DFT results

Hg2MnZnS2Se2 (space group Cm); PET-OMat-S (machine-learned potential) (remark: not the ground state); formation enthalpy: -0.38 eV per atom
YNbS4 (space group C2/c); TPSS (remark: doubtful: it includes the strain energy of another functional's geometry); formation enthalpy: -1.33 eV per atom
SrMgAgZn (space group R3m); DFT-r2SCAN; formation enthalpy: -0.20 eV per atom
Ge2BiSbSe5 (space group R3m); DFT (LDA); formation enthalpy: -0.22 eV per atom
ScMoB2 (space group Amm2); optB88-vdW (remark: doubtful: it includes the strain energy of another functional's geometry); formation enthalpy: -0.60 eV per atom
NiRh2 (space group Immm); MS2 (remark: doubtful: it includes the strain energy of another functional's geometry); formation enthalpy: 0.05 eV per atom
Hf2PdH2 (space group I4/mmm); DFT-r2SCAN; formation enthalpy: -0.55 eV per atom
V2CGe (space group R3m); DFT-r2SCAN; formation enthalpy: -0.53 eV per atom
LiBaP (space group P6_3/mmc); DFT-PBEsol; formation enthalpy: -0.95 eV per atom
SnGeSi (space group C2/m); DFT-r2SCAN; formation enthalpy: 0.08 eV per atom
CoCuSn8 (space group C222); DFT (LDA); formation enthalpy: -0.08 eV per atom
CsKAg2O4 (space group C2); DFT-HSE06; formation enthalpy: -0.52 eV per atom
MgAlNS (space group P4/mmm); RPA@r2SCAN; formation enthalpy: -0.87 eV per atom
YHfB4 (space group Immm); DFT-PBEsol; formation enthalpy: -0.82 eV per atom
PbCd3SSe3 (space group Pmm2); DFT-r2SCAN; formation enthalpy: -0.67 eV per atom
ScRuCoIn (space group F-43m); DFT-PBEsol; formation enthalpy: -0.24 eV per atom
TlCdInI2Br4 (space group C2); TM; formation enthalpy: -0.93 eV per atom
antiperovskite Ba3SnO; DFT-r2SCAN; formation enthalpy: -1.64 eV per atom
WPt2 (space group Cmcm); r2SCAN-L (remark: doubtful: it includes the strain energy of another functional's geometry); formation enthalpy: -0.28 eV per atom
K2GaBiO4 (space group P2/m); DFT (LDA); formation enthalpy: -1.75 eV per atom
InSc (space group P4/mmm); DFT-PBEsol; formation enthalpy: -0.50 eV per atom
RuPt3 (space group Pmmm); rMS-RPBEl (remark: doubtful: it includes the strain energy of another functional's geometry); formation enthalpy: 0.00 eV per atom
Ga4PAs2Sb (space group I-4); DFT-r2SCAN; formation enthalpy: -0.39 eV per atom
Cd5In2S8 (space group I-4m2); PBEsol+D3 (remark: doubtful: it includes the strain energy of another functional's geometry); formation enthalpy: -0.68 eV per atom